First-principles data

| Formula | System | Functional | Remark | E − E$_{min}$ (E$_{min}$: lowest energy found for this film) [meV per cation] |
|---|---|---|---|---|
| freestanding (110)-oriented tetragonal Hf$_{0.5}$Zr$_{0.5}$O$_{2}$ (P42/nmc) thin film with a thickness of 6 cation layers | cations ordered in alternating Hf and Zr planes, 2 NH$_{3}$ added to each face of the 26 Å² surface cell, Miller indices for a 3.6 × 3.6 × 5.2 Å cell | r2SCAN+rVV10 | not checked against measurements; it may have no barrier to the lower form; only metastable | 201 |